[r2SCAN ΔSCF on r2SCAN+rVV10 geometries] amorphous SiO2 with 4.1 OH per nm², Si atom (in H3OSi; bonded to 2 H and O, and to O of the surface) of the adsorbed product of the step O-SiH2I* + H2O → O-SiH2(OH)* + HI (earlier: SiH2I2 binds at O-H and loses I as HI), coverage 0.69 per nm² (remark: its lab check passed, but had no case like this; one small patch, and a learned potential made the glass; the surface is metastable, as it has a lower form; the product may have lower forms): Si 2p3/2 BE (vs. E_vac of the adsorbate-free surface, one-point calibration to experiment) = 107.90 eV, Si 2p3/2 core-level shift with respect to the substrate line = -0.96 eV, Si 2p3/2 initial-state shift vs. the substrate line = -1.28 eV, Si 2p3/2 final-state shift vs. the substrate line = 0.32 eV
[r2SCAN ΔSCF on r2SCAN+rVV10 geometries] Si(100)-(2×1) with two H atoms per dimer, one at each end, surface Si atom (bonded to 3 Si, and to Al of the adsorbate; 0.1 Å above the adsorbate-free surface's top heavy atom) beside reacted Al(NMe2)3 (turned into C6H19AlN3 (with H from the slab, on Si)), coverage 0.85 per nm² (remark: its lab check passed, but had no case like this; other products may be lower): Si 2p3/2 BE (vs. E_vac of the adsorbate-free surface, one-point calibration to experiment) = 103.51 eV, Si 2p3/2 core-level shift with respect to the substrate line = -0.34 eV, Si 2p3/2 initial-state shift vs. the substrate line = -0.43 eV, Si 2p3/2 final-state shift vs. the substrate line = 0.09 eV